First-principles data

ZnMnS2 (P3m1), (11-20) surface, ending in ZnMnS2 over ZnMnS2, from the bulk band edges / r2SCAN meta-GGA / ionization energy 5.97 eV
MnTaO4(011) (No. 13), O termination above Mn, from the bulk band edges / HSE06 hybrid DFT / ionization energy 6.76 eV
Sr5Cu2O8 (I4/mmm), (100) surface, ending in Sr2O2 over Sr2O2, from the bulk band edges / r2SCAN meta-GGA / ionization energy 3.57 eV
Cs2NaMnF6(100) (No. 12), Cs termination above F and Cs, from the bulk band edges / HSE06 hybrid DFT / ionization energy 5.75 eV
Tl3VSe4(100) (No. 217), 2 Se termination above Tl3V, from the bulk band edges / r2SCAN+rVV10 / ionization energy 6.25 eV
C14H14CoN2O8(001) (No. 2), a half layer of O termination above H and Co, from the bulk band edges / HSE06 hybrid DFT / ionization energy 6.07 eV
CdZnTe2(010) (No. 8), CdZnTe2 termination above CdZnTe2, from the bulk band edges / HSE06 hybrid DFT / ionization energy 5.58 eV
Ti2VO6(101) (No. 136), O termination above Ti, O, O and Ti, from the bulk band edges / r2SCAN+U / ionization energy 6.76 eV
Hf2N2S (P-3m1), (01-11) surface, ending in N over Hf, from the bulk band edges / HSE06 hybrid DFT / ionization energy 5.60 eV
KPdPS4 (P42/mnm), (001) surface, ending in half a plane of K over S, from the bulk band edges / HSE06 hybrid DFT / ionization energy 4.85 eV
CdGaSbS(01-18) (No. 160), a half layer of CdS termination above GaSb, from the bulk band edges / r2SCAN+rVV10 / ionization energy 4.86 eV
CuAlCOCl4(010) (No. 2), a half layer of Cl termination above O, from the bulk band edges / r2SCAN+rVV10 / ionization energy 7.12 eV
MnSn4Te5(110) (No. 79), Sn termination above Te, from the bulk band edges / HSE06 hybrid DFT / ionization energy 4.27 eV
Bi2OS2(40-1) (No. 12), a half layer of Bi termination above S (out of OS), O (out of OS), a half layer of Bi and S, from the bulk band edges / r2SCAN+rVV10 / ionization energy 4.97 eV
Ba5SiO4Br6 (barium bromosilicate) (No. 15), (001) face, a half layer of Br termination above Ba, from the bulk band edges / HSE06 hybrid DFT / ionization energy 6.25 eV
PdU2S4 (Fdd2), (011) surface, ending in S over S and U, from the bulk band edges / r2SCAN meta-GGA / ionization energy 4.95 eV
AgInTeSe(010) (No. 9), InTeSe termination above Ag, from the bulk band edges / r2SCAN+rVV10 / ionization energy 5.40 eV
SrFeP2O7 (P21/c), (001) surface, ending in O over Sr, from the bulk band edges / HSE06 hybrid DFT / ionization energy 5.76 eV
BaMg2O3(001) (No. 71), Mg termination above O, from the bulk band edges / HSE06 hybrid DFT / ionization energy 5.04 eV
Cd4TeSe3(010) (No. 25), CdSe termination above CdTe, from the bulk band edges / HSE06 hybrid DFT / ionization energy 5.85 eV
Al2WO6(10-10) (No. 162), AlO2 termination above WO2, from the bulk band edges / HSE06 hybrid DFT / ionization energy 6.82 eV
Sr2BiV3O11(10-1) (No. 2), O termination above O, O, SrO, SrVO, BiVO2 and V, from the bulk band edges / r2SCAN meta-GGA / ionization energy 6.95 eV
CaCuAs (P63/mmc), (10-11) surface, ending in half a plane of Ca over Cu, from the bulk band edges / HSE06 hybrid DFT / ionization energy 2.43 eV
MgAl2SiN4(110) (No. 121), N termination above 2 Al, from the bulk band edges / HSE06 hybrid DFT / ionization energy 7.04 eV
full-Heusler Fe2TiSi(111), Fe termination above Si, from the bulk band edges / HSE06 hybrid DFT / ionization energy 4.13 eV
Fe2(SeO4)3 (P21/c), (001) surface, ending in O over O and 2 O, from the bulk band edges / r2SCAN+U / ionization energy 9.02 eV
Sr3Ge2B6O16(001) (No. 2), a half layer of O termination above GeO, a half layer of O and BO, from the bulk band edges / r2SCAN meta-GGA / ionization energy 10.36 eV
NbN (niobium mononitride) (No. 109), (001) face, N termination above Nb, from the bulk band edges / r2SCAN meta-GGA / ionization energy 5.30 eV
NH4LiSO4 (ammonium lithium sulfate) (No. 33), (010) face, H termination above H, NO and 2 H, from the bulk band edges / r2SCAN meta-GGA / ionization energy 6.38 eV
CsAlBr4 (cesium aluminum bromide) (No. 62), (100) face, Br termination above Cs, from the bulk band edges / HSE06 hybrid DFT / ionization energy 7.19 eV
ZnFeF4(110) (No. 65), F termination above Fe, from the bulk band edges / HSE06 hybrid DFT / ionization energy 6.24 eV
SnP4O11(110) (No. 64), O (out of PO2) termination above PO (out of PO2) and PO2, from the bulk band edges / HSE06 hybrid DFT / ionization energy 8.44 eV